Simulation summary

With DFT-PBEsol, we obtain for Au3CuBi4 in P2/m (lattice fixed to that of Au3CuSn4) a ⟨dNN⟩ of 2.728 Å and a ⟨d⟩ from the Bi site to its 6 NNs of 2.821 Å.
Calculations on KO3Cl phase II in R3m (on the lattice of KO3Br) with DFT-PBEsol yield a ⟨dNN⟩ of 1.779 Å and a ⟨d⟩ from the Cl site to its 3 NNs of 1.504 Å.
With DFT-PBE, we obtain for an isolated sheet of SbI3 a ⟨dNN⟩ of 3.059 Å, a thickness d from the bottommost to the topmost atom of 3.579 Å, an a-axis lattice constant of 7.661 Å and a ⟨d⟩ from the Sb site to its 6 NNs of 3.059 Å.
With DFT-PBE, we obtain for Si5C2Ge3 in I-4m2 (+3% biaxial strain in the (001) plane, other dimensions held) a ⟨dNN⟩ of 2.203 Å, a shortest center-to-vertex distance in the Si coordination polyhedron of 2.094 Å and a maximum distance from Si to its first-shell neighbors of 2.365 Å.
Calculations on ordered Hf0.5Zr0.25Ti0.25O2 in Pm (under uniaxial strain of +1.6% in the [010] direction, other dimensions fixed) with DFT-PBEsol yield a ⟨dNN⟩ of 2.021 Å, a shortest center-to-vertex distance in the Ti coordination polyhedron of 1.936 Å and a maximum distance from Ti to its first-shell neighbors of 2.325 Å.
With DFT-PBEsol, we obtain for ZrAuSiAs in P4/nmm (lattice fixed to that of ZrCuSiAs) a ⟨dNN⟩ of 2.612 Å and a ⟨d⟩ from the Au site to its 8 NNs of 2.671 Å.
Calculations on K4InTaCl12 in R-3m (+3% biaxial strain in the (0001) plane, other dimensions held) with DFT-PBEsol yield a ⟨dNN⟩ of 2.594 Å, a shortest center-to-vertex distance in the Ta coordination polyhedron of 2.358 Å and a maximum distance from Ta to its first-shell neighbors of 2.358 Å.
With DFT-PBEsol, we obtain for a sheet of GeIn2S2Te2 (on the lattice of GeBi2S2Te2) a ⟨dNN⟩ of 2.752 Å, a thickness d from the bottommost to the topmost atom of 9.533 Å and a ⟨d⟩ from the In site to its 6 NNs of 2.817 Å.